[rev-vdW-DF2//r²SCAN+rVV10] amorphous SiO₂ with 4.1 OH per 100 Å² of surface, reaction O-H* + MoCl5 → O-MoCl4* + HCl at a full inhibitor layer of tris(dimethylamino)(methyl)silane (bound by SiMe(NMe2)3 + H* → SiC5H15N2* + C2H7N; 1.4 per nm²), surface cell area 1.45 nm² (remark: not checked against measurements; from a constrained structure, not a true saddle; one patch of a glass that a learned potential made; the slab has a lower form): transition-state energy referenced to the reactants at infinite separation = 0.01 eV, inhibitor-induced shift in transition-state energy (inhibited minus uninhibited surface, each at its best site) = 0.32 eV
[rev-vdW-DF2//r²SCAN+rVV10] bare Cu(111), reaction [CH3S]* + Hf(NMe2)4 → NMe2* + [CH3S]Hf(NMe2)3 (Hf(NMe2)4 = tetrakis(dimethylamido)hafnium) at a full inhibitor layer of methanethiol (bound by MeSH → CH3S* + ½ H2; 6.1 per nm²), less one molecule per cell,, 1.48 nm² cell (remark: not checked against measurements): transition-state energy referenced to the reactants at infinite separation = 0.29 eV, reaction barrier from the adsorbed state = 0.62 eV, E(adsorbed products) − E(separated reactants) = 0.00 eV, energy of the separated products relative to the separated reactants = 1.04 eV
[PBE0-D3(BJ) on r²SCAN+rVV10 geometries] amorphous SiBCN with 8% H (modelled as Si28B24N54C8H10), reaction Si-N + H2 → Si-H + H-N of one molecule with one Si-N bond, at one 1.86 Å bond picked for a low transition state, with the attacked Si bonded to 3 N and 1 C, and the leaving N to 3 Si at angles of 107° and 119° to the bond (remark: barely checked against measurements; the glass is a bond-switching model; this glass's gap and easiest reactions may be those of defects; probably about 0.2 eV too low, to judge by coupled cluster on molecules): ETS (vs. free gas + empty glass) = 0.92 eV, activation energy relative to the molecule's lowest-energy state next to the bond = 0.97 eV
[HSE06-D3(BJ)//r²SCAN+rVV10] amorphous Ta₂O₅ with 4.7 OH per 100 Å² of surface, reaction Ru(tmm)(CO)3 → Ru(tmm)(CO)2* + CO (Ru(tmm)(CO)3 = tricarbonyl(trimethylenemethane)ruthenium) at a full inhibitor layer of acetylacetone (enol) (bound by Hacac + OH* → C5H7O2* + H2O; 3.1 per nm²), surface cell area 1.27 nm² (remark: not checked against measurements; an unconfirmed saddle; one patch of a glass that a learned potential made; the slab has a lower form): transition-state energy referenced to the reactants at infinite separation = 1.31 eV, reaction barrier from the adsorbed state = 2.05 eV, inhibitor-induced shift in transition-state energy (inhibited minus uninhibited surface, each at its best site) = 0.66 eV
[r²SCAN+rVV10] bare tungsten(110), reaction TaCl5 → TaCl4* + Cl* at a full inhibitor layer of aniline (bound by aniline → C6H6N* + ½ H2; 2.0 per nm²), surface cell area 1.48 nm² (remark: not checked against measurements; the inhibitors move aside, over an unknown barrier): transition-state energy referenced to the reactants at infinite separation = -2.54 eV, reaction barrier from the adsorbed state = 0.18 eV, E(adsorbed products) − E(separated reactants) = -4.03 eV
[rev-vdW-DF2//r²SCAN+rVV10] clean TiN(100) surface, reaction [C5H7O2]* + Mo(PhEt)2 → [C5H7O2]Mo(PhEt)* + PhEt (Mo(PhEt)2 = bis(ethylbenzene)molybdenum) at a full inhibitor layer of acetylacetone (enol) (bound by Hacac → C5H7O2* + ½ H2; 3.4 per nm²), surface cell area 1.78 nm² (remark: not checked against measurements; a higher saddle may lie on the way; from a constrained structure, not a true saddle): transition-state energy referenced to the reactants at infinite separation = 3.91 eV, reaction barrier from the adsorbed state = 4.50 eV
[r²SCAN+rVV10] bare ruthenium(0001), reaction [C5H9O2]* + Ru(tmm)(CO)3 → [C5H9O2]Ru(tmm)(CO)2* + CO (Ru(tmm)(CO)3 = tricarbonyl(trimethylenemethane)ruthenium) at a full inhibitor layer of pivalic acid (bound by tBuCOOH → C5H9O2* + ½ H2; 3.8 per nm²), surface cell area 1.57 nm² (remark: not checked against measurements; from a constrained structure, not a true saddle): transition-state energy referenced to the reactants at infinite separation = 2.96 eV, reaction barrier from the adsorbed state = 3.57 eV
[HSE06-D3(BJ)//r²SCAN+rVV10] NH₂/NH-terminated amorphous Si₃N₄ (4.3 NH₂/nm², 4.3 NH/nm²), reaction N-H* + Hf(NMe2)4 → N-Hf(NMe2)3* + HNMe2 (Hf(NMe2)4 = tetrakis(dimethylamido)hafnium) at a full inhibitor layer of benzotriazole (bound by benzotriazole + NH2* → C6H4N3* + NH3; 3.4 per nm²), less one molecule per cell,, surface cell area 1.16 nm² (remark: not checked against measurements; its edge-sharing tetrahedra may be unusually reactive; one patch of a glass that a learned potential made; the slab has a lower form): transition-state energy referenced to the reactants at infinite separation = 0.55 eV, reaction barrier from the adsorbed state = 1.65 eV, inhibitor-induced shift in transition-state energy (inhibited minus uninhibited surface, each at its best site) = 1.48 eV, E(adsorbed products) − E(separated reactants) = 0.35 eV, energy of the separated products relative to the separated reactants = -0.10 eV
[ωB97M-V//r²SCAN+rVV10] amorphous HfO₂ with 6.7 OH per 100 Å² of surface, reaction O-H* + HfCp(NMe2)3 → O-Hf(C5H5)(NMe2)2* + HNMe2 (HfCp(NMe2)3 = (cyclopentadienyl)tris(dimethylamido)hafnium) at a full inhibitor layer of butylphosphonic acid (bound by BuPO3H2 + OH* → PC4H10O3* + H2O; 3.3 per nm²), surface cell area 1.19 nm² (remark: not checked against measurements; from a constrained structure, not a true saddle; one patch of a glass that a learned potential made): transition-state energy referenced to the reactants at infinite separation = 3.75 eV, reaction barrier from the adsorbed state = 4.73 eV, inhibitor-induced shift in transition-state energy (inhibited minus uninhibited surface, each at its best site) = 5.56 eV
[r²SCAN+rVV10] amorphous SiOₓ with x = 1.5 (modelled as Si44O66), reaction Si-O + HF → Si-F + H-O of one molecule with one Si-O bond, at one 1.65 Å bond picked for a low transition state, with the attacked Si bonded to 3 O and 1 Si, and the leaving O to 2 Si at an angle of 136° to the bond (remark: barely checked against measurements; the glass is a bond-switching model; probably about 0.2 eV too low, to judge by coupled cluster on molecules; the highest of 2 saddles): ETS (vs. free gas + empty glass) = 0.31 eV, activation energy relative to the molecule's lowest-energy state next to the bond = 0.74 eV
[rev-vdW-DF2 on r²SCAN+rVV10 geometries] a-Hf₂Si₂O₅N₂, reaction Si-O + H2O → Si-OH + H-O of one molecule with one Si-O bond, arithmetic mean across 3 typical bonds (remark: barely checked against measurements; a learned potential made the glass; probably about 0.2 eV too low, to judge by coupled cluster on molecules; the search is unsure in glasses with a metal; at some sites the attacked bond doesn't fully break; a higher saddle may lie on the way; at some sites a higher saddle may lie on the way): ETS (vs. free gas + empty glass) = 1.71 eV
[RPBE//r²SCAN+rVV10] 4H-SiC(000-1) with bilayer-height steps and H termination away from the reaction site, reaction N2(g) → N2* (addition to dangling bonds; one N atom bonds to each site) at two neighbouring atoms of a step's edge (bare Si and bare Si), 2.62 nm² supercell (remark: r2SCAN+rVV10 missed its lab check on barriers; a spin crossing wasn't calculated; a structure isn't fully relaxed; its electronic state is in doubt): apparent barrier referenced to separated reactants = 0.35 eV
[optB88-vdW//r²SCAN+rVV10] amorphous Al₂O₃ with 7.2 OH per 100 Å² of surface, reaction O-H* + Hf(MeCp)2Me2 → O-Hf(MeCp)2Me* + CH4 (Hf(MeCp)2Me2 = dimethylbis(methylcyclopentadienyl)hafnium), surface cell area 2.22 nm² (remark: r2SCAN+rVV10 missed its lab check on barriers; one patch of a glass that a learned potential made; the slab has a lower form): transition-state energy referenced to the reactants at infinite separation = -0.92 eV
[rev-vdW-DF2//r²SCAN+rVV10] bare Mo(110), reaction [C4H9O3P]H* + MoO2Cl2 → [C4H9O3P]MoOCl2(OH)* at a full inhibitor layer of butylphosphonic acid (bound by BuPO3H2 → PC4H10O3* + ½ H2; 5.9 per nm²), 1.54 nm² cell (remark: not checked against measurements; a higher saddle may lie on the way): transition-state energy referenced to the reactants at infinite separation = 2.43 eV
[HSE06-D3(BJ)//r²SCAN+rVV10] hydroxylated m-ZrO₂(-111) with 4.5 bridging OH/nm², reaction HfCp2Cl2 → Hf(C5H5)2Cl* + Cl* (HfCp2Cl2 = dichlorobis(cyclopentadienyl)hafnium), surface cell area 1.33 nm² (remark: r2SCAN+rVV10 missed its lab check on barriers): transition-state energy referenced to the reactants at infinite separation = -1.82 eV
[rev-vdW-DF2//r²SCAN+rVV10] disordered RuO₂ adlayer on Ru(0001) with surface OH coverage of 3.8 per nm² (model of native RuOx on Ru), reaction [C2H3O2]* + Ru(tmm)(CO)3 → [C2H3O2]Ru(tmm)(CO)2* + CO (Ru(tmm)(CO)3 = tricarbonyl(trimethylenemethane)ruthenium) at a full inhibitor layer of acetic acid (bound by AcOH + OH* → C2H3O2* + H2O; 3.8 per nm²), surface cell area 1.57 nm² (remark: not checked against measurements; an unconfirmed saddle; its electronic state is in doubt; one patch of a glass that a learned potential made): transition-state energy referenced to the reactants at infinite separation = 1.26 eV, reaction barrier from the adsorbed state = 2.00 eV